Computed values

crystal & symmetry & functional & √⟨u_c²⟩ of Se at 298 K [angstrom] & square root of the mean-square displacement (MSD) of Se along an axis normal to c at 298 K [angstrom] \\
\hline
Cu1 Ga1 Se4 Sn1 & I-4 & r2SCAN+rVV10 & 0.109 & 0.104 \\